Simulation summary

BEEF-vdW run on orthorhombic Li2AgCl3 (space group Immm, No. 71) finished: electron effective mass = 0.49 m_0
PET-OMat-S (machine-learned potential) run on rhombohedral ordered Cd0.6Zn0.4Te (space group R3m, No. 160), [11-20] axis strained uniaxially by +1.5% finished: lowest q = 0 optical phonon frequency ν_opt (minus sign if imaginary) = 22.43 cm^-1
MACE-MPA-0 (machine-learned potential) run on tetragonal Nb2VAu2 (space group I4/mmm, No. 139) finished: formation enthalpy = -0.07 eV atom⁻¹
MACE-MPA-0 (machine-learned potential) run on rhombohedral BaB2PbO6 (space group R-3, No. 148) (remark: without LO-TO splitting) finished: top zone-centre optical mode = 1119 cm^-1
HSE06+D3 run on rhombohedral Y2SSe2 (space group R-3m, No. 166) (remark: without LO-TO splitting) finished: top zone-centre optical mode = 266 cm^-1
OFR2 run on tetragonal HfIn2Tl (space group I-4m2, No. 119) finished: formation enthalpy = -0.01 eV atom⁻¹
r²SCAN run on tetragonal CoRh2Ir (space group I-4m2, No. 119) finished: calculated band gap = 0.00 eV
r²SCAN run on rhombohedral NaZnSeH (space group R-3m, No. 166), +1.5% biaxial strain in (11-20), no Poisson relaxation finished: average nearest-neighbor distance = 2.117 Å, minimum distance from Se to its nearest neighbors = 2.493 Å, first-shell Se bond distance (max.) = 2.503 Å
PBEsol run on cubic Mo6RuNi (space group Pm-3, No. 200) finished: Hill-averaged Poisson ratio = 0.379, longitudinal wave speed cL in a polycrystal = 6.016 km s⁻¹, transverse elastic wave velocity in the polycrystal = 2.659 km s⁻¹, Debye temperature from elastic wave velocities = 365.9 K
PBEsol run on Zn2GaAl3O8 (space group R-3m) (remark: without LO-TO splitting) finished: top zone-centre optical mode = 731 cm^-1
PBEsol run on trigonal CaRu2O6 (space group P-31m, No. 162) finished: formation enthalpy = -1.50 eV atom⁻¹
HISS run on B2 CoFe (space group Pm-3m), +2.4% biaxial strain in the (110) plane, other dimensions held finished: calculated band gap = 0.00 eV; vs measured: unstrained CoFe (phase not stated): band gap 0 eV (metallic, no gap)
HISS+SOC run on monoclinic Cu2CdPbS2Se2 (space group C2, No. 5) finished: volume = 23.4 Å3/atom
PBEsol run on Sr4HfGe3O12 (space group P-1) finished: electron effective mass = 0.39 m_0
DSH run on orthorhombic Ba2GeSe4 (space group Ama2, No. 40) finished: calculated min. direct gap = 3.599 eV
PBEsol run on tetragonal BaY2ZnSe5 (space group I4/mcm, No. 140), constrained to the BaLa2ZnSe5 lattice (remark: doubtful) finished: low-frequency dielectric constant = 34.1
WC run on cubic Cr2Co (space group Fd-3m, No. 227), -1.5% biaxial strain in (111), no Poisson relaxation (remark: doubtful: the average over energy may be far from the value at the Fermi level itself, and can even change the other way) finished: mean density of states in a window of roughly ±0.2 eV centred on EF = 1.046 states/eV per atom
AK13 run on monoclinic Na2ScAsS4 (space group P2/m, No. 10) finished: relative permittivity εr (electronic contribution, averaged over directions) = 6.444, polarization-averaged long-wavelength refractive index = 2.538
SevenNet-0 (machine-learned potential) run on tetragonal ordered Ba0.5Sr1.5Zn (space group P4mm, No. 99), [001] axis strained uniaxially by +1% finished: volume = 40.2 Å3/atom
HSE06 run on monoclinic Al2Te3 (space group Cc, No. 9), at p = 2 GPa finished: calculated min. direct gap = 2.151 eV; vs measured: Al2Te3 (hexagonal, P63mc) at ambient pressure: band gap 2.2 eV
HSE06 run on Ti4Ga3 (space group P6/mmm) finished: mean density of states in a window of roughly ±0.2 eV centred on EF = 0.289 states/eV per atom
PBEsol run on Cu2HfS3 (space group C2/m) finished: volume = 17.8 Å3/atom
GLLB-SC run on triclinic Ga2TeSH2 (space group P1, No. 1) (remark: doubtful) finished: hole effective mass mh* harmonically averaged over directions = 3.115 m_0
r²SCAN run on rhombohedral ordered In0.375Ga0.625As (space group R3m, No. 160), constrained to the In3Ga5P8 lattice finished: calculated min. direct gap = 0.795 eV
r²SCAN run on trigonal LiSrCuCl6 (space group P312, No. 149) finished: Γ-point frequency of the computational cell's topmost phonon branch = 278.1 cm^-1, maximum local spin moment = 0.820 μB
r²SCAN run on ZnHfO3 (space group R-3) finished: density = 8.407 g/cm^3, average nearest-neighbor distance = 2.032 Å, lattice parameter along the a axis = 5.334 Å, length of lattice vector c = 14.04 Å, average nearest-neighbor distance at the 6-coordinate Zn site = 2.162 Å
WC run on rutile VO2 (space group P42/mnm) finished: net spin moment = 0.33 μB/atom
r²SCAN run on cubic NiCuTe (space group F-43m, No. 216), at p = 15 GPa finished: mean density of states in a window of roughly ±0.2 eV centred on EF = 0.427 states/eV per atom, Fermi velocity averaged over the Fermi surface = 7.124 10⁵ m/s
LDA run on GaAl2NAs2 (space group Imm2) finished: mean density of states in a window of roughly ±0.4 eV centred on EF = 0.045 states/eV per atom
PET-MAD-S 1.6 (machine-learned potential) run on orthorhombic TaNbGe2Si2 (space group Amm2, No. 38) finished: formation enthalpy = -0.25 eV atom⁻¹
rSCAN run on hexagonal BaBr2 (space group P-62m), +3% uniaxial strain along [1-100], other dimensions held finished: calculated min. direct gap = 4.204 eV
HSE12 run on trigonal Ti6O (space group P-31m, No. 162) finished: calculated band gap = 0.00 eV